Simulation summary

Compound & Space group & System & Theory & Remark & Surface energy [J/m²] \\
\hline
(110)-oriented NiAlP surface & #216 & t_film = 15.4 Å & DFT-LDA & doubtful: it includes the strain energy of another functional's geometry & 1.36 \\
Ru4RhNi & P3m1 & (11-20) surface, 4.0 Å film & r²SCAN & - & 3.08 \\
PtAl4Ge & P4/mmm & (101) surface, 3.4 Å film & DFT-LDA & doubtful: it includes the strain energy of another functional's geometry & 1.07 \\
CaAg3In & I4mm & (100) surface, 6.2 Å film & rev-vdW-DF2 & doubtful: it includes the strain energy of another functional's geometry & 0.89 \\
(101)-oriented Sc5PtNi4 surface & #123 & t_film = 9.3 Å & r2SCAN+rVV10 & - & 2.15 \\
Mg2Pd5Al & Pbam & (100) surface, 13.5 Å film & GGA-PBEsol & - & 1.74 \\
Co2CuAl3 & P4/mmm & (101) surface, 5.4 Å film & GGA-PBEsol & - & 2.52 \\
(100)-oriented BaRuRhP2 surface & #119 & t_film = 7.9 Å & PET-MAD-S 1.6 (machine-learned potential) & - & 1.30 \\
(11-20)-oriented YGaSe2 surface & #166 & t_film = 8.1 Å & PET-OMat-S (machine-learned potential) & - & 0.52 \\
(100)-oriented Cs2NiCl5 surface & #107 & t_film = 10.8 Å & r2SCAN+rVV10 & doubtful: it includes the strain energy of another functional's geometry & 0.19 \\
KO (potassium peroxide) & #64 & (110) face, t_film = 9.6 Å & DFT-LDA & doubtful: it includes the strain energy of another functional's geometry & 0.47 \\
(10-10)-oriented Y3AsS2 surface & #164 & t_film = 10.2 Å & GGA-PBEsol & - & 1.35 \\
(110)-oriented WFe2Al surface & #123 & t_film = 16.1 Å & HSE & doubtful: it includes the strain energy of another functional's geometry & 2.56 \\
(100)-oriented TiPd3 surface & #139 & t_film = 5.8 Å & r²SCAN & - & 2.05 \\
(001)-oriented KGaH2 surface & #63 & t_film = 13.5 Å & HISS & doubtful: it includes the strain energy of another functional's geometry & 0.68 \\
(110)-oriented Ag5SF4 surface & #87 & t_film = 11.0 Å & GGA-PBEsol & - & 0.35 \\
(110)-oriented TiRhCu surface & #107 & t_film = 6.7 Å & GGA-PBEsol & - & 2.00 \\
(010)-oriented Y4CuIn surface & #11 & t_film = 10.4 Å & r²SCAN & - & 1.19 \\
(100)-oriented CsCuSe surface & #63 & t_film = 10.9 Å & mBEEF & doubtful: it includes the strain energy of another functional's geometry & 0.27 \\
CaAuInGa & C2/m & (110) surface, 8.2 Å film & GGA-PBEsol & - & 1.00 \\
(10-10)-oriented Hf3Co2Au3 surface & #189 & t_film = 18.0 Å & vdW-DF-C09 & doubtful: it includes the strain energy of another functional's geometry & 2.88 \\
(10-10)-oriented Mn5Ir surface & #189 & t_film = 3.8 Å & r²SCAN & doubtful: it includes the strain energy of another functional's geometry & 1.64 \\
LiO (lithium peroxide) & #62 & (001) face, t_film = 12.3 Å & HSE & - & 0.91 \\
(110)-oriented Ta8Co surface & #139 & t_film = 13.5 Å & N12 & doubtful: it includes the strain energy of another functional's geometry & 2.82 \\